First-principles data

Ca2CoTeO6 [P21/c] was studied in r²SCAN, where its mass per unit volume equals 5.13 g/cm3, its decomposition energy (negative if stable) equals 35 meV per atom and its crystal binding energy relative to isolated atoms equals 4.97 eV/atom.

NaInTe2 [I4/mcm] was studied in DD-r2SCANH with spin-orbit coupling, where its difference between the lowest direct and fundamental band gaps (E_dir − E_g) in DD-r2SCANH equals 0.27 eV.

Within an independent-particle absorption spectrum (r2SCAN, shifted to HSE06's gap), La2Hf4O11 [Cm] (gap: HSE06, wavelength: 589, thickness: 500) is found to have a calculated offset of the absorption edge above E_g of 0.25 eV, a polarization anisotropy of the absorption onset of 0.04 eV, an absorption coefficient at 589 nm of 0.00 per μm, a maximum theoretical power conversion efficiency (PCE) of a solar absorber layer 500 nm thick of 0.0 %, a refractive index n (λ = 589 nm) of 2.09 and a birefringence at a wavelength of 589 nm of 0.014.

Li9Pd2O4F5 [Immm] was studied in r2SCAN+rVV10, where its enthalpy of formation equals -2.3 eV/atom.

Within r2SCAN+U+rVV10, W2Br3Cl3 [P-62m] is found to have a maximum on-site magnetic moment of 1.85 Bohr magnetons, a spontaneous magnetization of 0.00 T and an energy of the lowest non-ferromagnetic order relative to the ferromagnetic state of -227 meV per magnetic atom.

RbGd2F7 [Fd-3m] was studied in PBE, where its maximum on-site magnetic moment equals 6.82 Bohr magnetons, its spontaneous magnetization equals 0.00 T and its energy of the lowest non-ferromagnetic order relative to the ferromagnetic state equals 0.0 meV per magnetic atom.

GaSe6Cl3 [Cm] was studied in rev-vdW-DF2, where its enthalpy of formation equals -0.4 eV/atom.

AgPd3O4 [Pm-3n] was studied in PBEsol, where its volume equals 12 Å3/atom.